Compound & Case & Functional & Remark & Integrated IR absorption intensity per cell, polarised along the surface normal [km/mol] \\
\hline
Si(111) slab with a single H atom adsorbed on every top-layer atom & band of the symmetric C-H stretch of CH3 bonded to Si (3 modes per cell) at the reacting site after the step Si-H* + SiMe3(NMe2) → Si-SiMe3* + HNMe2, 1.2 nm² supercell & r2SCAN+rVV10 & not checked against measurements; this method's intensities are noisy on Si and Ge, and weak ones by twofold or more; the product may have lower forms & 14 \\